At the r2SCAN level, Y7Al [Fm-3m] shows an absorptive part of the interband relative permittivity at 0.5 eV of 101, an absorptive part of the interband relative permittivity at 0.75 eV of 57, an absorptive part of the interband relative permittivity at 1 eV of 34, an absorptive part of the interband relative permittivity at 1.25 eV of 34, an absorptive part of the interband relative permittivity at 1.5 eV of 25 and an absorptive part of the interband relative permittivity at 2 eV of 12.
At the r2SCAN level, CoRuAl2 [Fm-3m] shows an ωp of 5.21 eV, an rms electron group velocity at EF of 6.90 ×10⁵ m/s and a ρλ of 12.9 ×10⁻¹⁶ Ω m².
At the r2SCAN level, SrPd2As2 [I4/mmm] shows a L* of 74, a color coordinate a* of 6, a CIELAB b* of 1 and a CIELAB chroma C* of 6.
According to r2SCAN+U+rVV10, MnSn2F6 [C2/c] has an absolute value of the spin moment μS at the Mn site (SOC included) of 4.18 Bohr magnetons and a total ms (with SOC) of 5.00 μB per formula unit.